## FeGa₄ (P4/mmm)
PET-OMat-S (machine-learned potential) results
volume per atom: 17.2 Å³/atom

## Fe₃GaIn₂ (P4/mmm)
r2SCAN results
remark: doubtful: it relaxed to a cell whose proportions differ from the given one's by over 8%
volume per atom: 15.4 Å³/atom